[N12] trigonal Zn2Ni2NbTi (No. 164), (10-10) surface plane, 14.7 Å film: density of states within about 0.2 eV of the Fermi level = 0.762 states/eV per atom